tetragonal CuAl (P4/mmm) | PBEsol+D3(BJ) (remark: doubtful) | average v_F: 8.524 10⁵ m/s
orthorhombic NbTiS4 (Pmn2_1) | PBEsol | DOS within ~0.4 eV of E_F: 0.443 states/eV per atom